Computed values

With HSE06, we obtain for monoclinic Cu₃In₂O₆Sc (space group C2/m) (remark: doubtful: it includes the strain energy of another functional's geometry) an energy of mixing ΔE_mix (reference states: CuInO₂ and CuScO₂, both in space group R-3m) of 17.70 meV per atom.